Simulation summary

monoclinic Nb1 O4 Zr1 [C2/m] was studied in HSE06, where its calculated minimum direct band gap equals 1.358 eV.
Within r2SCAN, a neutral Sn vacancy (site 3 of 5) in tetragonal La3 Sc1 Sn12 [P4/mmm] (32-atom host supercell) is found to have an electronic density of states near the Fermi level (within about 0.4 eV) of 0.523 states/eV per atom.
Ga substituting for Al (next to 3 C) in Al6C3N2 [R-3m] (1 in 24) was studied in HSE06, where its calculated width of the largest electronic gap close to EF equals 0.329 eV and its calculated highest occupied to lowest unoccupied eigenvalue gap equals 0.329 eV.
orthorhombic Al5 Cu4 Ga1 Sc2 [Cmmm] was studied in PET-OMat-S (machine-learned potential), where its mean atomic volume equals 16 A^3/atom.
A (10-10) slab of Al1 Co3 Sc2 (ca. 9 Å thick, in the ordered crystal's own setting, outermost Co sites occupied by Fe) was studied in PBEsol+DMFT, where its largest persistent d-electron local moment in the paramagnet equals 2.202 μ_B and its largest unscreened (instantaneous) d-shell local moment equals 2.480 μ_B.
Within r2SCAN, Mn incorporated on the Co sublattice in cubic Co1 O6 Sr2 Ta1 [Fm-3m] (1 in every 4 substituted) (remark: doubtful) is found to have a substitution energy E_sub of -0.8 eV.
Within GAM, the (110) surface of Ti8C3N2 [C2/m] (15.4 Å film) (remark: doubtful: it includes the strain energy of another functional's geometry) is found to have a surface formation energy of 2.3 J/m2.
tetragonal Al3 Ni2 Rh1 [P4/mmm] was studied in r2SCAN, where its mean atomic volume equals 12 A^3/atom.